{"formula": "V2W2Cr", "sg": "C2/m", "xc": "r2SCAN", "absorptive part of the interband relative permittivity at 0.5 eV": 131, "absorptive part of the interband relative permittivity at 0.75 eV": 54, "absorptive part of the interband relative permittivity at 1 eV": 40, "absorptive part of the interband relative permittivity at 1.25 eV": 36, "absorptive part of the interband relative permittivity at 1.5 eV": 31, "absorptive part of the interband relative permittivity at 2 eV": 28}
{"formula": "Sc2TiIr3", "sg": "P4/mmm", "xc": "r2SCAN", "absorptive part of the interband relative permittivity at 3 eV": 17, "absorptive part of the interband relative permittivity at 5 eV": 14}
{"formula": "V6WMn2", "sg": "C2/m", "xc": "r2SCAN", "absorptive part of the interband relative permittivity at 3 eV": 24, "absorptive part of the interband relative permittivity at 5 eV": 12}
{"formula": "Sr2Rh5As4", "sg": "Fmmm", "xc": "r2SCAN", "absorptive part of the interband relative permittivity at 0.5 eV": 78, "absorptive part of the interband relative permittivity at 0.75 eV": 43, "absorptive part of the interband relative permittivity at 1 eV": 30, "absorptive part of the interband relative permittivity at 1.25 eV": 19, "absorptive part of the interband relative permittivity at 1.5 eV": 13, "absorptive part of the interband relative permittivity at 2 eV": 14}
{"formula": "Sr3PdSn3Ge2", "sg": "P-62m", "xc": "r2SCAN", "absorptive part of the interband relative permittivity at 0.5 eV": 54, "absorptive part of the interband relative permittivity at 0.75 eV": 21, "absorptive part of the interband relative permittivity at 1 eV": 22, "absorptive part of the interband relative permittivity at 1.25 eV": 30, "absorptive part of the interband relative permittivity at 1.5 eV": 23, "absorptive part of the interband relative permittivity at 2 eV": 17}
{"formula": "Ti9O2N4", "sg": "P-3c1", "xc": "r2SCAN", "absorptive part of the interband relative permittivity at 3 eV": 16, "absorptive part of the interband relative permittivity at 5 eV": 7.0}
{"formula": "Zr2TaAl", "sg": "Pmmm", "xc": "r2SCAN", "absorptive part of the interband relative permittivity at 3 eV": 15, "absorptive part of the interband relative permittivity at 5 eV": 9.5}
{"formula": "Sc3Cu2Ga", "sg": "P-3m1", "xc": "r2SCAN", "absorptive part of the interband relative permittivity at 3 eV": 9.8, "absorptive part of the interband relative permittivity at 5 eV": 11}
{"formula": "Ru2AuAl3", "sg": "Cmmm", "xc": "r2SCAN", "absorptive part of the interband relative permittivity at 0.5 eV": 14, "absorptive part of the interband relative permittivity at 0.75 eV": 19, "absorptive part of the interband relative permittivity at 1 eV": 23, "absorptive part of the interband relative permittivity at 1.25 eV": 20, "absorptive part of the interband relative permittivity at 1.5 eV": 18, "absorptive part of the interband relative permittivity at 2 eV": 20}
{"formula": "Ta4SnGeC2", "sg": "P-6m2", "xc": "r2SCAN", "absorptive part of the interband relative permittivity at 0.5 eV": 38, "absorptive part of the interband relative permittivity at 0.75 eV": 56, "absorptive part of the interband relative permittivity at 1 eV": 43, "absorptive part of the interband relative permittivity at 1.25 eV": 36, "absorptive part of the interband relative permittivity at 1.5 eV": 29, "absorptive part of the interband relative permittivity at 2 eV": 18}
{"formula": "Nb3Rh2Au", "sg": "P4/mmm", "xc": "r2SCAN", "absorptive part of the interband relative permittivity at 3 eV": 18, "absorptive part of the interband relative permittivity at 5 eV": 12}
{"formula": "rock-salt terbium antimonide", "xc": "r2SCAN+rVV10", "absorptive part of the interband relative permittivity at 0.5 eV": 2.9, "absorptive part of the interband relative permittivity at 0.75 eV": 2.9, "absorptive part of the interband relative permittivity at 1 eV": 14, "absorptive part of the interband relative permittivity at 1.25 eV": 15, "absorptive part of the interband relative permittivity at 1.5 eV": 13, "absorptive part of the interband relative permittivity at 2 eV": 11}
{"formula": "Pt4Zn", "sg": "I4/m", "xc": "r2SCAN", "absorptive part of the interband relative permittivity at 0.5 eV": 88, "absorptive part of the interband relative permittivity at 0.75 eV": 61, "absorptive part of the interband relative permittivity at 1 eV": 46, "absorptive part of the interband relative permittivity at 1.25 eV": 47, "absorptive part of the interband relative permittivity at 1.5 eV": 49, "absorptive part of the interband relative permittivity at 2 eV": 38}
{"formula": "SrMgRh4", "sg": "F-43m", "xc": "r2SCAN", "absorptive part of the interband relative permittivity at 0.5 eV": 65, "absorptive part of the interband relative permittivity at 0.75 eV": 52, "absorptive part of the interband relative permittivity at 1 eV": 59, "absorptive part of the interband relative permittivity at 1.25 eV": 68, "absorptive part of the interband relative permittivity at 1.5 eV": 38, "absorptive part of the interband relative permittivity at 2 eV": 14}
{"formula": "Sc2Pt4GaSi", "sg": "Amm2", "xc": "r2SCAN", "absorptive part of the interband relative permittivity at 0.5 eV": 23, "absorptive part of the interband relative permittivity at 0.75 eV": 16, "absorptive part of the interband relative permittivity at 1 eV": 15, "absorptive part of the interband relative permittivity at 1.25 eV": 13, "absorptive part of the interband relative permittivity at 1.5 eV": 19, "absorptive part of the interband relative permittivity at 2 eV": 20}
{"formula": "W2P3", "sg": "C2/m", "xc": "r2SCAN", "absorptive part of the interband relative permittivity at 3 eV": 13, "absorptive part of the interband relative permittivity at 5 eV": 15}